First-principles data

When Co4 Ir3 (R3̄m) is calculated with LDA, the density of states N(E) averaged over approximately E_F ± 0.2 eV is 1.323 states/eV per atom, the spin polarization around the Fermi energy is -20.48 % and the maximum site-projected spin moment is 1.586 Bohr magnetons.
We ran r²SCAN+rVV10 on the (110) facet of Ni3 Ta2 (P4/nmm) (6.6 Å film) and found that its density of states N(E) averaged over approximately E_F ± 0.2 eV is 0.610 states/eV per atom.
When the (10-10) surface of Fe3Pt (P63/mmc) (11.2 Å film) is calculated with HSE06 (remark: doubtful: the cells may be in different spin or electronic states, so their differences needn't come from the stated change), the density of states N(E) averaged over approximately E_F ± 0.2 eV is 0.305 states/eV per atom, the spin polarization around the Fermi energy is -17.46 % and the maximum site-projected spin moment is 3.452 Bohr magnetons.
When the (112̄0) facet of In6 Mg1 Sn2 (P3̄m1) (5.2 Å film) is calculated with r2SCAN (remark: doubtful), the density of states N(E) averaged over approximately E_F ± 0.2 eV is 0.456 states/eV per atom.
We ran mBEEF on a slab cut parallel to the (100) plane of Hf1 Nb2 Si2 (about 10 Å thick (on the ordered crystal's own axes), with Ta for the outermost Nb) and found that its density of states N(E) averaged over approximately E_F ± 0.2 eV is 0.634 states/eV per atom.
When the (0001) surface of V2WMo2 (R-3m) (13.3 Å film) is calculated with MS-B86bl, the density of states N(E) averaged over approximately E_F ± 0.2 eV is 0.712 states/eV per atom.
We ran PBEsol on a slab cut parallel to the (100) plane of Mo1 Ta1 V1 (about 8 Å thick (on the ordered crystal's own axes), with Cr for the outermost V) and found that its density of states N(E) averaged over approximately E_F ± 0.2 eV is 0.937 states/eV per atom, its spin polarization around the Fermi energy is 15.37 % and its maximum site-projected spin moment is 2.357 Bohr magnetons.
When Ba4SrAu5 (P4/mmm) is calculated with PBEsol, the density of states N(E) averaged over approximately E_F ± 0.2 eV is 0.728 states/eV per atom, the G_Hill is 16.98 GPa, the Hill-averaged Young's modulus is 44.68 GPa, the elastic stiffness c11 is 64.43 GPa, the elastic stiffness c12 is 27.53 GPa and the elastic stiffness c13 is 30.05 GPa.
When the (110) facet of Co1 Mg1 Ru1 Si1 (F4̄3m) (12.3 Å film) is calculated with HISS, the density of states N(E) averaged over approximately E_F ± 0.2 eV is 0.310 states/eV per atom.
We ran r2SCAN on the (110) facet of Ca1 Hf1 Ni2 (P4/mmm) (4.5 Å film) and found that its density of states N(E) averaged over approximately E_F ± 0.2 eV is 0.736 states/eV per atom.
When the (010) facet of Cu3 Ni1 Pt1 (Imm2) (3.5 Å film) is calculated with HSE06, the density of states N(E) averaged over approximately E_F ± 0.2 eV is 0.264 states/eV per atom, the spin polarization around the Fermi energy is -3.99 % and the maximum site-projected spin moment is 1.030 Bohr magnetons.
When the (100) facet of La1 Mg1 Pt1 (P4/nmm) (6.3 Å film) is calculated with r2SCAN, the density of states N(E) averaged over approximately E_F ± 0.2 eV is 0.955 states/eV per atom.
When the (001) facet of Co1 Cu8 (I4/mmm) (7.1 Å film) is calculated with HSE12s, the density of states N(E) averaged over approximately E_F ± 0.2 eV is 0.274 states/eV per atom, the spin polarization around the Fermi energy is 3.04 % and the maximum site-projected spin moment is 2.014 Bohr magnetons.
We ran v2-sregTM on the (100) facet of Ag4 Sr1 (I4/mmm) (4.3 Å film) (remark: doubtful) and found that its density of states N(E) averaged over approximately E_F ± 0.2 eV is 0.201 states/eV per atom.
When the (0001) facet of Ag3 Te1 (P6₃/mmc) (9.5 Å film) is calculated with r²SCAN+SOC, the density of states N(E) averaged over approximately E_F ± 0.2 eV is 0.239 states/eV per atom.
We ran HSE06 on a slab cut parallel to the (110) plane of Mo1 V2 (about 11 Å thick, with Nb for the outermost V) and found that its density of states N(E) averaged over approximately E_F ± 0.2 eV is 0.617 states/eV per atom.
We ran HISS on a (100) film of RuCuAl4 (about 12 Å thick, with Ga for the outermost Al) and found that its density of states N(E) averaged over approximately E_F ± 0.2 eV is 0.312 states/eV per atom.
We ran r2SCAN on the (100) facet of ordered W₀.₈Mo₀.₂ (I4/m) (10.6 Å film) and found that its density of states N(E) averaged over approximately E_F ± 0.2 eV is 0.652 states/eV per atom.
When the (001) facet of As1 Bi1 Pd1 (P2₁3) (9.5 Å film) is calculated with SCAN+rVV10, the density of states N(E) averaged over approximately E_F ± 0.2 eV is 0.417 states/eV per atom.
We ran HSE06 on the (101) facet of Ge1 Mo1 Si1 (P4/nmm) (12.4 Å film) and found that its density of states N(E) averaged over approximately E_F ± 0.2 eV is 0.272 states/eV per atom.
We ran PBEsol on a slab cut parallel to the (0001) plane of Au3 Cu1 (about 12 Å thick ({0001} on the underlying hexagonal axes), with Pd for the outermost Au) and found that its density of states N(E) averaged over approximately E_F ± 0.2 eV is 0.438 states/eV per atom.
We ran LDA on the (110) surface of Ca3Mg2Al (P4/mmm) (10.8 Å film) and found that its density of states N(E) averaged over approximately E_F ± 0.2 eV is 0.861 states/eV per atom.
When the (010) facet of Si6 Ta1 V1 W1 (Fmm2) (15.8 Å film) is calculated with SCAN+rVV10, the density of states N(E) averaged over approximately E_F ± 0.2 eV is 0.427 states/eV per atom.
When Pt4 Ru5 (I4/mmm) is calculated with HISS, the density of states N(E) averaged over approximately E_F ± 0.2 eV is 0.475 states/eV per atom.
When Sb1 Sc2 Se1 (Pmmn) is calculated with v2-sregTM, the density of states N(E) averaged over approximately E_F ± 0.2 eV is 0.478 states/eV per atom.
We ran r2SCAN on Ga3 Ir1 La1 (I4mm) and found that its density of states N(E) averaged over approximately E_F ± 0.2 eV is 0.550 states/eV per atom.
We ran HSE06 on the (010) facet of Hf3 N1 Zr6 (Cmc2₁) (8.4 Å film) and found that its density of states N(E) averaged over approximately E_F ± 0.2 eV is 0.667 states/eV per atom.
When the (112̄0) facet of C2 Se1 Sn1 Zr4 (P6̄m2) (8.5 Å film) is calculated with r2SCAN, the density of states N(E) averaged over approximately E_F ± 0.2 eV is 0.462 states/eV per atom.
When the (100) facet of Ag1 La1 Mg1 Si2 (I4̄m2) (6.4 Å film) is calculated with PBEsol+D3 (remark: doubtful), the density of states N(E) averaged over approximately E_F ± 0.2 eV is 0.623 states/eV per atom.
When the (100) facet of Au2 Ba1 In1 Sn1 (I4̄m2) (9.3 Å film) is calculated with TM (remark: doubtful), the density of states N(E) averaged over approximately E_F ± 0.2 eV is 0.496 states/eV per atom.
When the (101̄0) facet of Ni3 Ti1 Zn2 (P3̄m1) (3.5 Å film) is calculated with PBEsol, the density of states N(E) averaged over approximately E_F ± 0.2 eV is 0.557 states/eV per atom.
We ran r2SCAN on the (101̄1) facet of Cu2 Ir3 (R3̄m) (9.2 Å film) and found that its density of states N(E) averaged over approximately E_F ± 0.2 eV is 1.090 states/eV per atom.